RPBE ΔSCF on r²SCAN+rVV10 geometries run on pristine C54 TiSi2(001), surface Ti atom (bonded to 8 Si, and to O of the adsorbate; 0.1 Å above the adsorbate-free surface's top heavy atom; one of 2 alike) beside intact adsorbed MoO2Cl2, at a coverage of 0.64/nm² (remark: its lab check passed, but had no case like this; the thin slab distorts; the surface is metastable, as it has a lower form; partly dissociated, with a bond stretched by over 18%; its calibration, in a metal, may not carry over; at best metastable, as a reacted form is lower) finished: Ti 2p3/2 BE (vs. E_F, one-point calibration to experiment) = 454.15 eV